ferroelectric o-phase (Pca21) Hf0.5Zr0.5O2 (001) layer between two grounded Ti-terminated TiN (111) contacts, 8 cation planes thick, ordered alloy, at -1% biaxial strain, rock-salt TiN strained to fit the film, abrupt single-domain model, polarization counted from cubic fluorite, planes counted from the interface that the polarization points away from | r²SCAN+rVV10 (remark: not checked against measurements) | plane-resolved DOS at E = EF in cation plane no. 1: 0.21 per eV per cation | plane-resolved DOS at E = EF in cation plane no. 2: 0.010 per eV per cation | plane-resolved DOS at E = EF in cation plane no. 3: 0.0012 per eV per cation | plane-resolved DOS at E = EF in cation plane no. 4: 0.00011 per eV per cation | plane-resolved DOS at E = EF in cation plane no. 5: 0.00015 per eV per cation | plane-resolved DOS at E = EF in cation plane no. 6: 0.0018 per eV per cation
a shorted capacitor of wurtzite Al0.75Sc0.25N (0001) between Cr(111) electrodes, 8 cation planes thick, ordered alloy with zigzag chains of the rarer cation, bcc Cr strained to fit the film, abrupt single-domain model, planes counted from the interface that the polarization points away from | r²SCAN+rVV10 (remark: not checked against measurements; the electrode is strained by up to 7.1%; an electrode reconstructed) | plane-resolved DOS at E = EF in cation plane no. 1: 0.022 per eV per cation | plane-resolved DOS at E = EF in cation plane no. 2: 0.0013 per eV per cation | plane-resolved DOS at E = EF in cation plane no. 3: 0.00015 per eV per cation | plane-resolved DOS at E = EF in cation plane no. 4: 2.9e-05 per eV per cation | plane-resolved DOS at E = EF in cation plane no. 5: 9e-05 per eV per cation | plane-resolved DOS at E = EF in cation plane no. 6: 0.00075 per eV per cation
short-circuited Mo(110)/Pca2_1-Hf0.5Zr0.5O2(001)/Mo(110) heterostructure, 8 cation planes thick, ordered alloy, bcc Mo strained to fit the film, abrupt single-domain model, polarization counted from cubic fluorite, polarized from bottom to top, with one O vacancy between cation planes 5 and 6 from the bottom, on a site that is fourfold in the bulk, one per 79 Å², neutral cell, planes counted from the interface that the polarization points away from | r²SCAN+rVV10 (remark: not checked against measurements) | plane-resolved DOS at E = EF in cation plane no. 1: 0.097 per eV per cation | plane-resolved DOS at E = EF in cation plane no. 2: 0.0057 per eV per cation | plane-resolved DOS at E = EF in cation plane no. 3: 0.00032 per eV per cation | plane-resolved DOS at E = EF in cation plane no. 4: 9.4e-05 per eV per cation | plane-resolved DOS at E = EF in cation plane no. 5: 0.0013 per eV per cation | plane-resolved DOS at E = EF in cation plane no. 6: 0.0016 per eV per cation
short-circuited Al(111)/Pca2_1-HfO2(001)/Al(111) heterostructure, 8 cation planes thick, fcc Al strained to fit the film, abrupt single-domain model, polarization counted from cubic fluorite, planes counted from the interface that the polarization points away from | r²SCAN+rVV10 (remark: not checked against measurements; the electrode is strained by up to 7.3%) | plane-resolved DOS at E = EF in cation plane no. 1: 0.073 per eV per cation | plane-resolved DOS at E = EF in cation plane no. 2: 0.0036 per eV per cation | plane-resolved DOS at E = EF in cation plane no. 3: 0.00023 per eV per cation | plane-resolved DOS at E = EF in cation plane no. 4: 2.3e-05 per eV per cation | plane-resolved DOS at E = EF in cation plane no. 5: 5.6e-05 per eV per cation | plane-resolved DOS at E = EF in cation plane no. 6: 0.00079 per eV per cation
a shorted capacitor of polar (Pca21) Hf0.5Zr0.5O2 (111) between Ru(0001) electrodes, 6 cation planes thick, ordered alloy, hcp Ru strained to fit the film, abrupt single-domain model, polarization counted from cubic fluorite, with W in place of all the outermost cations and 1 O added for each outermost cation at its top interface, polarized toward the top interface, planes counted from the interface that the polarization points away from | r²SCAN+rVV10 (remark: not checked against measurements; the film became distorted at an interface) | plane-resolved DOS at E = EF in cation plane no. 1: 0.078 per eV per cation | plane-resolved DOS at E = EF in cation plane no. 2: 0.0046 per eV per cation | plane-resolved DOS at E = EF in cation plane no. 3: 0.00028 per eV per cation | plane-resolved DOS at E = EF in cation plane no. 4: 0.00099 per eV per cation | plane-resolved DOS at E = EF in cation plane no. 5: 0.018 per eV per cation | plane-resolved DOS at E = EF in cation plane no. 6: 0.56 per eV per cation
wurtzite-phase AlN (0001) layer between two grounded Ta-terminated TaC (111) contacts, d = 8 cation planes, B1-phase TaC strained to be commensurate with the film, one domain, abrupt junctions, P pointing toward higher plane numbers | r²SCAN+rVV10 (remark: not checked against measurements) | plane-resolved DOS at E = EF in cation plane no. 1: 0.019 per eV per cation | plane-resolved DOS at E = EF in cation plane no. 2: 0.0011 per eV per cation | plane-resolved DOS at E = EF in cation plane no. 3: 0.00018 per eV per cation | plane-resolved DOS at E = EF in cation plane no. 4: 1.7e-05 per eV per cation | plane-resolved DOS at E = EF in cation plane no. 5: 2.7e-05 per eV per cation | plane-resolved DOS at E = EF in cation plane no. 6: 0.00052 per eV per cation
a shorted capacitor of polar (Pca21) ZrO2 (001) between Co-ended CoSi2(001) electrodes, 8 cation planes thick, fluorite-type CoSi2 strained to fit the film, abrupt single-domain model, polarization counted from cubic fluorite, planes counted from the interface that the polarization points away from | r²SCAN+rVV10 (remark: not checked against measurements) | plane-resolved DOS at E = EF in cation plane no. 1: 0.030 per eV per cation | plane-resolved DOS at E = EF in cation plane no. 2: 0.0021 per eV per cation | plane-resolved DOS at E = EF in cation plane no. 3: 0.00019 per eV per cation | plane-resolved DOS at E = EF in cation plane no. 4: 1.2e-05 per eV per cation | plane-resolved DOS at E = EF in cation plane no. 5: 2.3e-05 per eV per cation | plane-resolved DOS at E = EF in cation plane no. 6: 0.00034 per eV per cation
a shorted capacitor of wurtzite AlN (0001) between IrAl(110) electrodes, 8 cation planes thick, CsCl-type IrAl strained to fit the film, abrupt single-domain model, polarized from bottom to top, with one N moved from the film's outermost layer into the electrode at the top interface, one per 83 Å², neutral cell, planes counted from the interface that the polarization points away from | r²SCAN+rVV10 (remark: not checked against measurements; the electrode is strained by up to 5.8%) | plane-resolved DOS at E = EF in cation plane no. 1: 0.0050 per eV per cation | plane-resolved DOS at E = EF in cation plane no. 2: 0.00064 per eV per cation | plane-resolved DOS at E = EF in cation plane no. 3: 6.6e-05 per eV per cation | plane-resolved DOS at E = EF in cation plane no. 4: 3.8e-05 per eV per cation | plane-resolved DOS at E = EF in cation plane no. 5: 0.00017 per eV per cation | plane-resolved DOS at E = EF in cation plane no. 6: 0.0022 per eV per cation
wurtzite AlN(0001) thin-film capacitor with its top and bottom Cu(111) electrodes shorted together, 8-cation-layer monodomain film, abrupt interfaces, face-centered cubic copper strained to match, polarization pointing from the first layer to the last | r²SCAN+rVV10 (remark: not checked against measurements) | plane-resolved DOS at E = EF in cation plane no. 1: 0.0023 per eV per cation | plane-resolved DOS at E = EF in cation plane no. 2: 0.00058 per eV per cation | plane-resolved DOS at E = EF in cation plane no. 3: 6.2e-05 per eV per cation | plane-resolved DOS at E = EF in cation plane no. 4: 1.4e-05 per eV per cation | plane-resolved DOS at E = EF in cation plane no. 5: 6e-05 per eV per cation | plane-resolved DOS at E = EF in cation plane no. 6: 0.00055 per eV per cation
a shorted capacitor of wurtzite Al0.67Sc0.33N (0001) between Ti-ended TiN(111) electrodes, 8 cation planes thick, ordered alloy with zigzag chains of the rarer cation, rock-salt TiN strained to fit the film, abrupt single-domain model, with 1 N added for each outermost cation at its top interface, polarized toward the top interface, planes counted from the interface that the polarization points away from | r²SCAN+rVV10 (remark: not checked against measurements; the electrode is strained by up to 5.6%) | plane-resolved DOS at E = EF in cation plane no. 1: 0.077 per eV per cation | plane-resolved DOS at E = EF in cation plane no. 2: 0.0087 per eV per cation | plane-resolved DOS at E = EF in cation plane no. 3: 0.0010 per eV per cation | plane-resolved DOS at E = EF in cation plane no. 4: 0.00011 per eV per cation | plane-resolved DOS at E = EF in cation plane no. 5: 0.00012 per eV per cation | plane-resolved DOS at E = EF in cation plane no. 6: 0.00018 per eV per cation
wurtzite Al0.67Sc0.33N(0001) sandwiched between short-circuited N-terminated WN(0001) electrodes, 8 cation planes thick, ordered alloy with zigzag chains of the rarer cation, NiAs-type WN strained to fit the film, abrupt single-domain model, planes counted from the interface that the polarization points away from | r²SCAN+rVV10 (remark: not checked against measurements; an electrode reconstructed) | plane-resolved DOS at E = EF in cation plane no. 1: 0.0064 per eV per cation | plane-resolved DOS at E = EF in cation plane no. 2: 0.0042 per eV per cation | plane-resolved DOS at E = EF in cation plane no. 3: 0.00057 per eV per cation | plane-resolved DOS at E = EF in cation plane no. 4: 0.00022 per eV per cation | plane-resolved DOS at E = EF in cation plane no. 5: 0.00052 per eV per cation | plane-resolved DOS at E = EF in cation plane no. 6: 0.00029 per eV per cation
a shorted capacitor of polar (Pca21) Hf0.5Zr0.5O2 (001) between Ta-ended TaN(111) electrodes, 6 cation planes thick, ordered alloy, rock-salt TaN strained to fit the film, abrupt single-domain model, polarization counted from cubic fluorite, planes counted from the interface that the polarization points away from | r²SCAN+rVV10 (remark: not checked against measurements; an electrode reconstructed) | plane-resolved DOS at E = EF in cation plane no. 1: 0.23 per eV per cation | plane-resolved DOS at E = EF in cation plane no. 2: 0.011 per eV per cation | plane-resolved DOS at E = EF in cation plane no. 3: 0.0010 per eV per cation | plane-resolved DOS at E = EF in cation plane no. 4: 0.00078 per eV per cation | plane-resolved DOS at E = EF in cation plane no. 5: 0.0077 per eV per cation | plane-resolved DOS at E = EF in cation plane no. 6: 0.18 per eV per cation